Task: estimate the DFT (r2SCAN) result for the (010) surface of Y3As2Se (space group Immm).
Answer: WF 2.9 eV

Task: estimate the DFT (r2SCAN) result for a (100) slab of SrPd4Sb2 (space group P4_2/mnm).
Answer: WF 2.9 eV

Q: What does DFT (r2SCAN) give for a (331) slab of TaW5 (space group Cmmm)?
A: The WF is 4.2 eV.

Task: estimate the DFT (r2SCAN) result for a (112) slab of Pd5AlSb (space group P4/mmm).
Answer: WF 4.8 eV